{"compound": "spinel ZnCr2Se4", "method": "r²SCAN", "local magnetic moment on Cr [μB]": 2.92, "local magnetic moment on Se [μB]": -0.09, "experiment": "ordered moment = 3 μB (for Cr, 4.2 K)"}
{"compound": "Y5NiBi2", "space_group": "Pnma, no. 62", "method": "r2SCAN+rVV10", "local magnetic moment on Ni [μB]": 0.13}
{"compound": "Sr5Ga2Sb", "space_group": "I4/mcm, no. 140", "method": "r²SCAN", "local magnetic moment on Ga [μB]": 0.09, "local magnetic moment on Sb [μB]": 0.05}
{"compound": "Li3Mg2UO6", "space_group": "C2/m, no. 12", "method": "r2SCAN+U", "local magnetic moment on U [μB]": 0.88}
{"compound": "RbPaVO5", "space_group": "C2/c", "method": "r²SCAN", "local magnetic moment on Pa [μB]": 0.08, "local magnetic moment on V [μB]": 0.67}
{"compound": "Ti3Co", "space_group": "Pnma, no. 62", "method": "r²SCAN", "local magnetic moment on Co [μB]": 0.38}
{"compound": "Ti4Co5Al", "space_group": "P4/mmm, no. 123", "method": "r²SCAN", "local magnetic moment on Al [μB]": -0.05}
{"compound": "CrMn5Co6", "space_group": "Immm", "method": "r²SCAN", "local magnetic moment on Cr [μB]": -1.96}